First-principles data

We ran r²SCAN+rVV10//rev-vdW-DF2 on the reaction Ru(C2H5)(Cp)* → Ru(C2H5)* + (Cp)* on Ru(10-11) (remark: the same calculation in rev-vdW-DF2 missed its lab check; the barrier may be far too high, as the path may not begin at the reactant's lowest pose) and found that its intrinsic activation energy of the surface step, from the adsorbed reactant is 0.71 eV.